Mo3CoB3 (Cmcm)
functional: r2SCAN
V/N: 10.2 Å3/atom

BaIr4Se8 (C2/m)
functional: r2SCAN
V/N: 21.5 Å3/atom

Nb2VAu (P4/mmm)
functional: r2SCAN
V/N: 16.7 Å3/atom

BiMnPa2O8 (I-4)
functional: r2SCAN
V/N: 13.2 Å3/atom

CsRbCa2Bi2 (P4mm)
functional: r2SCAN+rVV10
V/N: 43.3 Å3/atom

C14 Laves phase TmTc2
functional: r2SCAN
V/N: 17.8 Å3/atom

Nb4Zn (Fmmm)
functional: r2SCAN
V/N: 17.3 Å3/atom

PtICl3 (C2/m)
functional: r2SCAN+rVV10
V/N: 25.0 Å3/atom